First-principles data

According to G₀W₀@r2SCAN, ordered Mg<sub>0.75</sub>Hg<sub>0.25</sub>Te [I-42m] (against: water) has a theoretical band gap by G0W0 of 2.81 eV.
At the HSE06 level, Si4SeS3 [P-1] shows a theoretical least direct gap of 0.71 eV.
At the r2SCAN level, Cu4Sn [I4/m] shows a mean energy of a set of vacancies of 0.55 eV.
At the r2SCAN level, Gd<sub>3</sub>Ir<sub>2</sub>In<sub>4</sub> [P-6] shows a largest atomic moment of 7.10 μB, a magnetisation of 1.23 T, a size of the spin polarisation at Fermi level of 4 % and a lead of parallel spins over the best other order of 5 meV per magnetic atom.
According to HSE06, ordered Hf<sub>0.75</sub>Zr<sub>0.25</sub>O<sub>2</sub> [P-1] has a theoretical band gap of 5.56 eV.
According to r2SCAN, ZnIn2S4 [I-4] has a net magnetic moment of 0.00 μB/atom.
At the HSE06 level, Cd2GeSiP4 [I-4] shows a theoretical least direct gap of 2.05 eV and a theoretical band gap with spin-orbit coupling of 2.04 eV.
At the r2SCAN+rVV10 level, the (10-110) surface of Ca<sub>4</sub>ZnO<sub>5</sub> [R-3m] (against: CdTe) shows a semilocal ionisation energy of 4.61 eV and a semilocal electron affinity of 0.67 eV.
At the r2SCAN0 level, Sr26ScO27 [Fm-3m] shows a volume of 16.6 Å³/atom.
According to r2SCAN, Ba<sub>2</sub>NbN<sub>3</sub> [C2/c] has an electronic permittivity by r2SCAN of 5.92.
According to r2SCAN, CsPO<sub>3</sub> [Pnma] has a volume of 19.8 Å³/atom.
At the HSE06, as a correction to r2SCAN+rVV10 level, the (110) surface of ordered Mg<sub>0.5</sub>Hg<sub>0.5</sub>Te [I-42d] (remark: about 0.3 eV more on a face of like energy) shows an ionisation energy by HSE06 of 5.80 eV and an electron affinity by HSE06 at the most stable face of 4.03 eV.
At the r2SCAN+rVV10 level, Y<sub>2</sub>CuS [Cmcm] shows a volume of 21.3 Å³/atom.
According to r2SCAN+rVV10, Ge7Si [P-43m] has a density of 5.01 g/cm³, an energy above competing phases of 4 meV/atom and a cohesive energy of 4.15 eV/atom.
According to HSE06, Gd2Mo3O12 [Pba2] has a theoretical least direct gap of 5.11 eV.
At the r2SCAN+rVV10 level, the (110) surface of Ba<sub>3</sub>Sb<sub>2</sub>O [Pbam] (remark: may be polar) shows a surface energy of 0.69 J/m2.